Calculated properties

crystal & case & theory & remark & result \\
\hline
dissociation of adsorbed SiClF3 into SiF3* and Cl* on Si-terminated TaSi2(10-12) & - & rev-vdW-DF2 & this method missed its lab check & reaction barrier measured from the adsorbed reactant 0.50 eV; transition-state energy referenced to the vapor-phase reactant 0.22 eV \\
CHCO* dissociation to CHC* + O* on CH3C/Rh(111) with 6.0 CH3C species/nm² & simulation cell of 1.01 nm² in the surface plane & optB88-vdW//rev-vdW-DF2 & the same calculation in rev-vdW-DF2 missed its lab check on clean surfaces' barriers & reaction barrier measured from the adsorbed reactant 2.46 eV; activation energy of the reverse reaction from the separately adsorbed products 1.46 eV; coverage-induced shift of the transition-state energy from its clean-surface value, both relative to the gas phase 0.57 eV \\
surface reaction CH2CHCC_ads → CHCHCC_ads + H_ads on single-crystal Cu(111) & - & RPBE//rev-vdW-DF2 & - & reaction barrier measured from the adsorbed reactant 1.71 eV \\
elementary step *Al(N(CH3)2)F → *Al(N(CH3)2) + *F on the Al termination of Al3Ta(110) & - & r2SCAN+rVV10//rev-vdW-DF2 & the same calculation in rev-vdW-DF2 missed its lab check & reaction barrier measured from the adsorbed reactant 1.01 eV \\
surface reaction BHF_ads → BF_ads + H_ads on single-crystal Ir(111) & - & rev-vdW-DF2 & this method missed its lab check; the saddle is mainly another motion than the bond's breaking & reaction barrier measured from the adsorbed reactant 0.06 eV \\
splitting of surface-bound MoONCl3 into surface-bound MoOCl3 and one nitrogen adatom on the (001) face of beta-Mo2N terminated by molybdenum and nitrogen & - & optB88-vdW//rev-vdW-DF2 & the same calculation in rev-vdW-DF2 missed its lab check; the saddle has no imaginary mode on a rigid slab; the program warned about an electronic state & reaction barrier measured from the adsorbed reactant 1.55 eV \\
reaction AlBr* → Al* + Br* on Al-terminated γ-TiAl(110) & - & rev-vdW-DF2 & this method missed its lab check & reaction barrier measured from the adsorbed reactant 0.87 eV; transition-state energy referenced to the vapor-phase reactant -1.50 eV \\
reaction Mo(OH)* → Mo* + OH* on Si-terminated hexagonal MoSi2(10-11) & - & optB88-vdW//rev-vdW-DF2 & the same calculation in rev-vdW-DF2 missed its lab check; the saddle has no imaginary mode on a rigid slab & reaction barrier measured from the adsorbed reactant 0.62 eV \\
Mo(acac)2 → Mo(acac) + acac (all species adsorbed on Mo(110)) & acac: acetylacetonate & rev-vdW-DF2 & this method missed its lab check; only an estimate, as no saddle converged & reaction barrier measured from the adsorbed reactant 1.87 eV \\
surface reaction Zn(C2H5)2Cl_ads → Zn(C2H5)2_ads + Cl_ads on single-crystal Ru(0001) & - & RPBE//rev-vdW-DF2 & a reactant or product has no intact minimum; further bonds break past the saddle & reaction barrier measured from the adsorbed reactant 0.10 eV \\
dissociation of adsorbed CH3CH2CH2C into CH3CH2CHC* and H* on Si-terminated Mo3Si(110) & - & RPBE//rev-vdW-DF2 & - & reaction barrier measured from the adsorbed reactant 0.62 eV \\
reaction AlI* → Al* + I* on Al-terminated θ-CuAl2(001) & - & optB88-vdW//rev-vdW-DF2 & the same calculation in rev-vdW-DF2 missed its lab check & reaction barrier measured from the adsorbed reactant 0.05 eV; transition-state energy referenced to the vapor-phase reactant -1.81 eV \\
dissociation of adsorbed SiClCH3 into SiCH3* and Cl* on Si-terminated CoSi2(111) & - & RPBE//rev-vdW-DF2 & - & reaction barrier measured from the adsorbed reactant 0.77 eV \\
reaction SiHCH3* → SiCH3* + H* on Ru/Si-terminated CsCl-type RuSi(110) & - & rev-vdW-DF2 & this method missed its lab check & reaction barrier measured from the adsorbed reactant 0.36 eV \\
formation of N(CH3)2* and an adsorbed hydrogen atom from HN(CH3)2* on silicon-terminated C49-type TiSi2(021) (Miller indices for a < c < b) & - & optB88-vdW//rev-vdW-DF2 & the same calculation in rev-vdW-DF2 missed its lab check & reaction barrier measured from the adsorbed reactant 0.98 eV; transition-state energy referenced to the vapor-phase reactant -0.17 eV \\
elementary step cyclo[CH(SiH2)CHCHCHCH]* → cyclo[CH(SiH)CHCHCHCH]* + H* on ScSi(010) (Sc/Si termination, lattice parameters c < a < b) & - & optB88-vdW//rev-vdW-DF2 & the same calculation in rev-vdW-DF2 missed its lab check; the program warned about an electronic state & reaction barrier measured from the adsorbed reactant 0.73 eV \\
surface reaction CH3NH2(a) → CH3NH(a) + H(a) on the N termination of ε-TaN(10-11) & - & rev-vdW-DF2 & this method missed its lab check & reaction barrier measured from the adsorbed reactant 0.83 eV; transition-state energy referenced to the vapor-phase reactant -1.06 eV \\
surface reaction CCCH2CHO_ads → CH2CHO_ads + C2_ads over W(110) & - & rev-vdW-DF2 & this method missed its lab check & reaction barrier measured from the adsorbed reactant 0.65 eV \\
the reaction AlHI2* → AlHI* + I* on Al/Ir-terminated IrAl(110) & - & optB88-vdW//rev-vdW-DF2 & the same calculation in rev-vdW-DF2 missed its lab check; a bond is so stretched that an adsorbate may be little more than its pieces; the barrier may be too low, as DFT didn't follow the whole path & reaction barrier measured from the adsorbed reactant 0.28 eV \\
dissociation of adsorbed HCN into adsorbed CN and an adsorbed H atom on Si-terminated PtSi(011) (axes b < a < c) & - & r2SCAN+rVV10//rev-vdW-DF2 & the same calculation in rev-vdW-DF2 missed its lab check; the saddle is mainly another motion than the bond's breaking & reaction barrier measured from the adsorbed reactant 0.91 eV; transition-state energy referenced to the vapor-phase reactant -0.49 eV \\
surface reaction CH3CH(CH3)N_ads → CH3C(CH3)N_ads + H_ads on single-crystal Ni(111) & - & rev-vdW-DF2 & this method missed its lab check & reaction barrier measured from the adsorbed reactant 0.75 eV \\
dissociation Al(C2H5)2(acac)* → Al(C2H5)2* + acac* on the Al/Ni-terminated NiAl(110) surface & acac: acetylacetonate & RPBE//rev-vdW-DF2 & DFT didn't follow the whole path; the reactant is unbound in this method, so this means little & reaction barrier measured from the adsorbed reactant 1.00 eV \\
reaction Zn(iPr-amd)(C2H5)* → Zn(C2H5)* + iPr-amd* on Co(0001) & iPr-amd: N,N'-diisopropylacetamidinate & optB88-vdW//rev-vdW-DF2 & the same calculation in rev-vdW-DF2 missed its lab check & reaction barrier measured from the adsorbed reactant 0.16 eV; transition-state energy referenced to the vapor-phase reactant -2.22 eV \\
cyclo[CH(SiH3)CHCHCHCH]* → cyclo[CH(SiH2)CHCHCHCH]* + H* on δ-Ni2Si(100) with Ni termination, lattice axes ordered b < a < c & - & optB88-vdW//rev-vdW-DF2 & the same calculation in rev-vdW-DF2 missed its lab check; it probably has a faster way to split & reaction barrier measured from the adsorbed reactant 0.03 eV; transition-state energy referenced to the vapor-phase reactant -2.83 eV \\
CHNH2(ads) → CHNH(ads) + H(ads) on CoSi(100) with mixed Co/Si termination & - & r2SCAN+rVV10//rev-vdW-DF2 & the same calculation in rev-vdW-DF2 missed its lab check; the slab's lower magnetic state isn't used & reaction barrier measured from the adsorbed reactant 1.20 eV \\
dissociation of adsorbed CH3CH(CH3)CH3 into CH3C(CH3)CH3* and H* on Al-terminated RuAl(100) & - & r2SCAN+rVV10//rev-vdW-DF2 & the same calculation in rev-vdW-DF2 missed its lab check & reaction barrier measured from the adsorbed reactant 1.61 eV; transition-state energy referenced to the vapor-phase reactant 1.23 eV \\
the reaction Al(C2H5)Cl2* → AlCl2* + C2H5* on Al/Rh-terminated RhAl(110) & - & rev-vdW-DF2 & this method missed its lab check & reaction barrier measured from the adsorbed reactant 0.34 eV; transition-state energy referenced to the vapor-phase reactant -1.60 eV \\
elementary step CNH* → NH* + C* on CoAl(110) with mixed Al/Co termination & - & rev-vdW-DF2 & this method missed its lab check & reaction barrier measured from the adsorbed reactant 1.13 eV \\
reaction Sc(acac)* → Sc(CH3C(O)CHC(CH2)O)* + H* on Al/Sc-terminated Al3Sc(111) & acac: acetylacetonate & optB88-vdW//rev-vdW-DF2 & the same calculation in rev-vdW-DF2 missed its lab check & reaction barrier measured from the adsorbed reactant 0.79 eV \\